Simulation summary

## Nb-doped Σ5 (001) twist grain boundary in bcc Mo, one impurity atom per 0.99 nm²
DFT-PBEsol results
remark: the same calculation in r2SCAN missed its lab check
solute binding energy at the most stable site relative to a substitutional site in bulk Mo, negative if bound: -0.11 eV